r²SCAN predicts that CaGe (Cmcm) has a mean atoms-in-molecules (AIM) basin volume for Ca of 15.3 Å³ and a mean atoms-in-molecules (AIM) basin volume for Ge of 34.0 Å³. r2SCAN+U predicts that Ni$_2$PdTiO$_6$ (R3, no. 146) has a mean atoms-in-molecules (AIM) basin volume for Ni of 8.7 Å³, a mean atoms-in-molecules (AIM) basin volume for Pd of 10.8 Å³, a mean atoms-in-molecules (AIM) basin volume for Ti of 7.0 Å³ and a mean atoms-in-molecules (AIM) basin volume for O of 11.1 Å³. r²SCAN predicts that Cm(CO$_3$)F (P$\bar{6}$2m, no. 189) has a Bader basin volume averaged over Cm sites of 16.1 Å³, a mean atoms-in-molecules (AIM) basin volume for C of 3.0 Å³, a mean atoms-in-molecules (AIM) basin volume for O of 13.1 Å³ and a mean atoms-in-molecules (AIM) basin volume for F of 11.9 Å³. r2SCAN+rVV10 gives Ag$_5$Os$_2$Cl$_{12}$ (P$\bar{1}$, no. 2) a mean atoms-in-molecules (AIM) basin volume for Ag of 20.2 Å³, a mean atoms-in-molecules (AIM) basin volume for Os of 16.0 Å³ and a mean atoms-in-molecules (AIM) basin volume for Cl of 26.5 Å³. r²SCAN predicts that Zr$_2$TiAuC (P4/mmm, no. 123) has a mean atoms-in-molecules (AIM) basin volume for Zr of 14.0 Å³, a mean atoms-in-molecules (AIM) basin volume for Ti of 11.2 Å³, a mean atoms-in-molecules (AIM) basin volume for Au of 31.9 Å³ and a mean atoms-in-molecules (AIM) basin volume for C of 14.0 Å³. r²SCAN predicts that FeCo$_4$Ni$_4$ (I4/mmm, no. 139) has a mean atoms-in-molecules (AIM) basin volume for Fe of 10.3 Å³, a mean atoms-in-molecules (AIM) basin volume for Co of 10.7 Å³ and a mean atoms-in-molecules (AIM) basin volume for Ni of 10.9 Å³. r2SCAN+U predicts that BaCoSbO$_5$ (C2/c, no. 15) has a mean atoms-in-molecules (AIM) basin volume for Ba of 22.8 Å³, a mean atoms-in-molecules (AIM) basin volume for Co of 10.2 Å³, a mean atoms-in-molecules (AIM) basin volume for Sb of 9.0 Å³ and a mean atoms-in-molecules (AIM) basin volume for O of 14.4 Å³. r2SCAN+rVV10 gives Rb2LiSrCl5 (Cmc21) a mean atoms-in-molecules (AIM) basin volume for Rb of 27.4 Å³, a mean atoms-in-molecules (AIM) basin volume for Li of 3.8 Å³, a mean atoms-in-molecules (AIM) basin volume for Sr of 18.8 Å³ and a mean atoms-in-molecules (AIM) basin volume for Cl of 36.8 Å³. r²SCAN gives Nb$_6$NiCu (I4/mmm, no. 139) a mean atoms-in-molecules (AIM) basin volume for Nb of 16.6 Å³, a mean atoms-in-molecules (AIM) basin volume for Ni of 16.0 Å³ and a mean atoms-in-molecules (AIM) basin volume for Cu of 15.3 Å³. r2SCAN+rVV10 predicts that C$_9$H$_8$N$_4$ (P4$_2$/n, no. 86) has a mean atoms-in-molecules (AIM) basin volume for C of 12.1 Å³, a mean atoms-in-molecules (AIM) basin volume for H of 5.5 Å³ and a mean atoms-in-molecules (AIM) basin volume for N of 16.9 Å³. r²SCAN predicts that Eu2Mo3O12 (C2/c) has a mean atoms-in-molecules (AIM) basin volume for Eu of 14.7 Å³, a mean atoms-in-molecules (AIM) basin volume for Mo of 9.8 Å³ and a mean atoms-in-molecules (AIM) basin volume for O of 14.6 Å³. r²SCAN gives rhombohedral cesium lead fluoride a mean atoms-in-molecules (AIM) basin volume for Cs of 36.4 Å³, a mean atoms-in-molecules (AIM) basin volume for Pb of 22.1 Å³ and a mean atoms-in-molecules (AIM) basin volume for F of 17.3 Å³. r²SCAN gives PtIrO$_4$ (P2/m, no. 10) a mean atoms-in-molecules (AIM) basin volume for Pt of 12.4 Å³, a mean atoms-in-molecules (AIM) basin volume for Ir of 12.1 Å³ and a mean atoms-in-molecules (AIM) basin volume for O of 10.0 Å³. r²SCAN predicts that Sc$_3$Au$_2$Zn$_4$ (C2/m, no. 12) has a mean atoms-in-molecules (AIM) basin volume for Sc of 11.5 Å³, a mean atoms-in-molecules (AIM) basin volume for Au of 26.6 Å³ and a mean atoms-in-molecules (AIM) basin volume for Zn of 17.6 Å³. r²SCAN predicts that ZrMnPd6 (P4/mmm) has a mean atoms-in-molecules (AIM) basin volume for Zr of 12.3 Å³, a mean atoms-in-molecules (AIM) basin volume for Mn of 11.3 Å³ and a mean atoms-in-molecules (AIM) basin volume for Pd of 16.7 Å³. r2SCAN+rVV10 predicts that tantalum diselenide (C2/m, no. 12) has a mean atoms-in-molecules (AIM) basin volume for Ta of 13.6 Å³ and a mean atoms-in-molecules (AIM) basin volume for Se of 26.5 Å³.